{"compound": "single Mo adatom on the Ta_0.75Ni_0.25 top layer of Ta(110)", "method": "PBEsol", "remark": "the added element's arrangement is assumed", "distance to the nearest Ta atom (at the easiest hop's saddle) [Å]": 2.36, "height above the clean surface's outermost atom (at the easiest hop's saddle) [Å]": 1.79, "Bader charge (at the easiest hop's saddle) [e]": -0.30, "magnitude of its Hirshfeld spin moment (at the easiest hop's saddle) [μB]": 0.00}